Computed values

Calculations on HfRh2Al5 (Cm, no. 8) with PET-OMAD-S (machine-learned potential) yield a V/N of 15 Å³ per atom.
Calculations on Mn2CoSi3 (Cmmm, no. 65) with GGA-PBEsol (remark: not the ground state) yield a ΔEf of -0.4 eV/atom.
With r²SCAN, we obtain for UFeGa5 (P4/mmm, no. 123) (under uniaxial strain of +1% in the [110] direction) (remark: doubtful) a DOS within ~0.2 eV of EF of 0.521 states/eV per atom, a spin polarization near the Fermi level of 8.84 % and a highest spin magnetic moment among all atomic sites of 2.115 Bohr magnetons.
With DFT-LDA, we obtain for V2Sn2S3Se5 (P3m1, no. 156) (spin polarization neglected) a DOS within ~0.4 eV of EF of 0.614 states/eV per atom.
With GGA-PBEsol, we obtain for SrBiFeSnO6 (R3, no. 146) (remark: not the ground state) a net magnetic moment μ of 0.5 μB/atom.
Calculations on stannite Cu2HgGeS4 (under uniaxial strain of -2% in the [100] direction) with PBEsol+SOC yield a strain-induced change in total energy of 1.194 meV per atom and a uniaxial stress σ (positive in tension) of -0.967 GPa.
With GGA-PBEsol, we obtain for Gd2CoAl4Pb2 (I4/mmm, no. 139) a net magnetic moment μ of 1.6 μB/atom.
With GGA-PBEsol, we obtain for FeCuSe3 (R-3, no. 148) a net magnetic moment μ of 0.0 μB/atom.
With r²SCAN, we obtain for NbPd2 (Immm) (+2% uniaxial strain along [100]) a cell parameter a of 2.888 angstrom, a b-axis lattice constant of 3.868 angstrom, a lattice constant c of 8.421 angstrom, a D_calc of 10.79 g/cm³, a mean nearest-neighbour (NN) spacing of 2.789 angstrom and a minimum distance from Pd to its nearest neighbors of 2.789 angstrom.
With r²SCAN, we obtain for Zr3TiPt4Pd8 (I4/mmm, no. 139) a DOS within ~0.4 eV of EF of 0.505 states/eV per atom.
Calculations on MgNbFeAl (F-43m, no. 216) with N12 (remark: doubtful) yield an εs of 63.
With MS-PBEl, we obtain for In3PBi2 (P4/mmm, no. 123) a DOS within ~0.2 eV of EF of 0.505 states/eV per atom.
Calculations on Ca2NF (Fd-3m, no. 227) with HSE yield a theoretical bandgap energy of 3.0 eV.
With GGA-PBEsol, we obtain for Ca3AlO4F (I4/mcm, no. 140) a V/N of 12 Å³ per atom.
With HSE, we obtain for Ta3Co7FeAl (P3m1, no. 156) a net magnetic moment μ of 1.4 μB/atom.
With r2SCAN+SOC, we obtain for Ta2CrMn3 (R-3m, no. 166) (parallel (FM) spin order) a DOS within ~0.2 eV of EF of 0.788 states/eV per atom, a highest spin magnetic moment among all atomic sites of 1.943 Bohr magnetons and a maximum magnitude of the site-projected orbital moment of 0.023 Bohr magnetons.
Calculations on Ce2NiRh5B2 (I4/mmm, no. 139) with GGA-PBEsol yield a D_calc of 10.13 g/cm³, a mean nearest-neighbour (NN) spacing of 2.230 angstrom, a cell parameter a of 5.916 angstrom, a lattice constant c of 8.199 angstrom and a ⟨dNN⟩ (Ni site, 2-fold coordination) of 1.985 angstrom.
With r²SCAN, we obtain for KLiAuAs (R3m) a V/N of 25 Å³ per atom.
Calculations on C12H12F4CuN2 (P-1, no. 2) with r2SCAN+D3(BJ) yield a D_calc of 1.918 g/cm³, a mean nearest-neighbour (NN) spacing of 1.203 angstrom, a cell parameter a of 6.374 angstrom, a b-axis lattice constant of 7.087 angstrom, a lattice constant c of 7.134 angstrom and a ⟨dNN⟩ (F site, 3-fold coordination) of 1.934 angstrom.
Calculations on USnO4 (I41/amd, no. 141) with GGA-PBEsol yield a theoretical bandgap energy of 0.2 eV.
Calculations on Cu3ZnAl2 (Imma, no. 74) with r²SCAN yield a cell parameter a of 4.132 angstrom, a b-axis lattice constant of 5.952 angstrom, a lattice constant c of 12.40 angstrom, a D_calc of 6.750 g/cm³ and a mean nearest-neighbour (NN) spacing of 2.539 angstrom.
With PET-OMAD-S (machine-learned potential), we obtain for AuGaSe2 (R-3m, no. 166) a Voigt–Reuss–Hill shear modulus of 17.53 GPa, an E_VRH of 47.92 GPa and a ν (Hill average) of 0.367.
Calculations on Ni3In2Te2 (C2/m, no. 12) with vdW-DF-C09 yield a V/N of 19 Å³ per atom.
With r²SCAN, we obtain for Lu2SnO (P4/nmm, no. 129) (under uniaxial strain of +1.5% in the [110] direction) a DOS within ~0.2 eV of EF of 0.119 states/eV per atom, a strain-induced change in total energy of 2.573 meV per atom and a uniaxial stress σ (positive in tension) of 3.006 GPa.